Computed values

Ni3Sn4 in C2/m, No. 12 | GGA-PBEsol (remark: without LO-TO splitting) | highest zone-center phonon: 247 cm-1
cubic spinel cadmium indium oxide, +2% equibiaxial strain in (110), other strain components zero | r²SCAN (remark: without LO-TO splitting) | highest zone-center phonon: 568 cm-1
Cr2In in I4/mmm, No. 139 | r²SCAN (remark: without LO-TO splitting) | highest zone-center phonon: 352 cm-1
LiSrCuF6 in P312, +2.25% uniaxial strain along [1-100], other dimensions held | HSE (remark: without LO-TO splitting) | highest zone-center phonon: 517 cm-1
Nb2Ni3Co in R-3m, No. 166, at 2.5 GPa | HSE (remark: without LO-TO splitting) | highest zone-center phonon: 406 cm-1
RhAg4 in I4/m, No. 87 | GGA-PBEsol (remark: without LO-TO splitting) | highest zone-center phonon: 181 cm-1
InGa3PSb3 in Cm | MACE-MPA-0 (machine-learned potential) (remark: without LO-TO splitting) | highest zone-center phonon: 224 cm-1
Ca3BeN2O in P4/mmm, No. 123 | r²SCAN (remark: without LO-TO splitting) | highest zone-center phonon: 1254 cm-1
KAlGeO4 in I-4, No. 82 | SevenNet-0+D3(BJ) (machine-learned potential) (remark: without LO-TO splitting) | highest zone-center phonon: 885 cm-1
Na2Cu2ZrS4 in C2/m, No. 12 | r²SCAN (remark: without LO-TO splitting) | highest zone-center phonon: 334 cm-1
MnGa in P213, No. 198 | GGA-PBEsol (remark: without LO-TO splitting) | highest zone-center phonon: 298 cm-1
MgHg2Se2Te in Imm2, No. 44 | GGA-PBEsol (remark: without LO-TO splitting) | highest zone-center phonon: 275 cm-1
NbTiPd2Cu2Al2 in P-4m2, No. 115 | GGA-PBEsol (remark: without LO-TO splitting) | highest zone-center phonon: 305 cm-1
ordered BeCl1.5I0.5 in Cm, No. 8 | rVV10 (remark: without LO-TO splitting) | highest zone-center phonon: 632 cm-1
SnAs2Te4 in R-3m | optB88-vdW (remark: without LO-TO splitting) | highest zone-center phonon: 178 cm-1
GaAl6P3As4 in C2/m | GGA-PBEsol (remark: without LO-TO splitting) | highest zone-center phonon: 313 cm-1
Rb2InScS4 in P2/m | MACE-MPA-0 (machine-learned potential) (remark: without LO-TO splitting) | highest zone-center phonon: 285 cm-1
Cr3Si in Pm-3n, -1.2% biaxial strain in the (110) plane | r²SCAN (remark: without LO-TO splitting) | highest zone-center phonon: 450 cm-1
MgHg3RhNi in C2/m, No. 12 | HSE (remark: without LO-TO splitting) | highest zone-center phonon: 291 cm-1
Rb2ThSnS4 in P2/m | r²SCAN (remark: without LO-TO splitting) | highest zone-center phonon: 288 cm-1
ZnHfN2 in I-42d, No. 122, +2.4% equibiaxial strain in (001), other strain components zero | r²SCAN+D3(BJ) (remark: without LO-TO splitting) | highest zone-center phonon: 734 cm-1
ZnAl4P4S in R3m, No. 160, lattice parameters set to ZnGa4P4S values | r²SCAN (remark: without LO-TO splitting) | highest zone-center phonon: 488 cm-1
Cu2Au2SnPbO4 in C2, No. 5 | r²SCAN (remark: without LO-TO splitting) | highest zone-center phonon: 565 cm-1
RuWO5 in Amm2, No. 38 | MACE-MPA-0 (machine-learned potential) (remark: without LO-TO splitting) | highest zone-center phonon: 795 cm-1